First-principles data

With r2SCAN, we obtain for RbCdSbBr₂Cl₄ (space group C2) a theoretical E_gap of 3.56 eV.
With MACE-MPA-0 (machine-learned potential), we obtain for a (100) slab of Ba₂PtPd (space group P2₁/m) (5.7 Å film) a surface energy of 0.29 J/m².
With PET-OMat-S (machine-learned potential), we obtain for Sc₆ZnTe₂ (space group P-62m) a Voigt–Reuss–Hill shear modulus of 35.56 GPa, a Young's modulus E in the Hill approximation of 91.13 GPa, a c11 of 114.6 GPa, a c12 of 54.06 GPa, a c13 of 51.43 GPa and a c33 of 88.32 GPa.
With TM, we obtain for the (100) surface of Au4In (space group I4/m) (6.6 Å film) a work function of 4.63 eV.
With r2SCAN, we obtain for a neutral Co vacancy defect in Ta₂Co₂AlSb (space group I-42d) (24-atom cell, from the pure elements) an E_form of 3.36 eV.
Calculations on the (010) surface of InAlSe2 (space group C2/c) (12.1 Å film) with r²SCAN+rVV10 yield a surface energy of 0.34 J/m².
Calculations on a (11-20) slab of CoAg₂Cu (space group R3m) (8.1 Å film) with PBEsol yield a net spin moment of 0.43 μB per atom.
Calculations on Rh₂AgAu₃Zn₆ (space group I4mm) with HSE03 yield a mean density of states in a window of roughly ±0.4 eV centred on EF of 0.216 states/eV per atom and a mixing enthalpy with respect to P4/mmm RhAu₂Zn₃ and P4/mmm RhAg₂Zn₃ of -7.203 meV per atom.
Calculations on a substitutional In impurity at the Si site (site 1 of 2) in two-layer pseudowollastonite (calcium metasilicate) (1 in 6) with r²SCAN+D4 yield a theoretical largest energy gap near the Fermi level of 3.988 eV and a theoretical energy gap between occupied and unoccupied states of 0.000 eV.
With PBEsol, we obtain for Ag3AuIn8 (space group P422) (remark: doubtful: the k-mesh, or the interpolation on it, may be too coarse) an a of 6.767 Å and a c of 5.693 Å.
Calculations on a substitutional Br impurity at the S site in ordered ZnS₀.₂Se₀.₆Te₀.₂ (space group R3m) (1 in 4) with r2SCAN yield an a of 4.079 Å, a c of 49.51 Å, a mean distance between the dopant and its 4 nearest neighbours of 2.729 Å and a change in average atomic volume of 2.461 %.
Calculations on TaNi₃ (space group P6₃/mmc) with mBEEF yield a mean density of states in a window of roughly ±0.4 eV centred on EF of 0.492 states/eV per atom.
Calculations on a (001) slab of SnO₂ (stannic oxide) (space group Pnma) (11.3 Å film) with r²SCAN+D3(BJ) yield an ionisation energy of 8.47 eV. Measurements on SnO2 (P42/mnm) find an ionisation energy of 7.9 eV.
With HSE03, we obtain for Pd₄Bi₃ (space group I4/mmm) a theoretical E_gap of 0.00 eV.
With r2SCAN, we obtain for a neutral Fe vacancy defect (site 3 of 3) in Sr₄Fe₃IrSi₄ (space group P-4m2) (24-atom cell) a mean density of states in a window of roughly ±0.4 eV centred on EF of 0.746 states/eV per atom.
With PBEsol, we obtain for Sr₂ScCuO₆ (space group Fm-3m) a bulk modulus B0 of 142 GPa.